Calculated properties

## clean Cu(111) compared with amorphous SiO$_2$ with an OH density of 4.1 nm⁻², initial uptake of (cyclopentadienyl)tris(dimethylamido)hafnium after the inhibitor trimethoxy(phenyl)silane (100 Pa; a full layer wherever it stays), precursor partial pressure 10 Pa
transition-state theory on optB88-vdW//r²SCAN+rVV10 (no better than guessing on published processes) results
remark: r2SCAN+rVV10 missed its lab check on sticking probabilities; first steps on ideal surfaces, not a film's selectivity; one patch of a glass that a learned potential made; the slab has a lower form; this approach missed its lab check on selectivity; uptake on Cu(111) may be too high
log10 of the relative uptake rate on Cu(111) versus SiO$_2$ at 150 °C: -0.1
log10 of the relative uptake rate on Cu(111) versus SiO$_2$ at 250 °C: 11.5
log10 of the relative uptake rate on Cu(111) versus SiO$_2$ at 350 °C: 10.3